[DFT-r2SCAN] La2Au2Ge3 (Cmcm), 197Au Mössbauer spectrum: quadrupole splitting (Au) = -1.08 mm/s, field gradient Vzz (Au) = -9.11 ×10²¹ V/m², field gradient's asymmetry (Au) = 0.88
[r2SCAN+rVV10] IrPd2Te6 (C2/m, #12), 193Ir Mössbauer spectrum: quadrupole splitting (Ir) = 2.08 mm/s, field gradient Vzz (Ir) = 13.5 ×10²¹ V/m², field gradient's asymmetry (Ir) = 0.11
[DFT-r2SCAN] Au2Ga2Al (P63/mmc), 197Au Mössbauer spectrum: quadrupole splitting (Au) = -2.04 mm/s, field gradient Vzz (Au) = -19.3 ×10²¹ V/m², field gradient's asymmetry (Au) = 0.00
[DFT-r2SCAN] Co8IrZr3 (R3m, #160), 193Ir Mössbauer spectrum: quadrupole splitting (Ir) = -0.27 mm/s, field gradient Vzz (Ir) = -1.73 ×10²¹ V/m², field gradient's asymmetry (Ir) = 0.00